Calculations on Ag₄CuNiSn₂ [#6] (biaxially strained by -2.4% in the (001) plane) with MACE-MPA-0 (machine-learned potential) yield an E_strained − E_unstrained of 4.693 meV per atom and a mean in-plane normal stress in the tension-positive convention of -1.611 GPa.